Task: estimate the r²SCAN+rVV10 result for tetragonal H2LiP [P-42_1m].
Answer: enthalpy of formation -0.2 eV atom⁻¹

Task: estimate the r²SCAN+rVV10 result for orthorhombic CsCuTe3Zr [Cmcm].
Answer: mass density 5.82 g/cc, energy relative to competing phases -33 meV per atom, cohesive energy per atom 4.04 eV atom⁻¹ and DOS(EF) 0.06 per eV per atom